Simulation summary

ordered Sn0.3Si0.7 (space group R3m) by DFT-PBEsol => lattice constant a 4.077 Å, lattice constant c 50.03 Å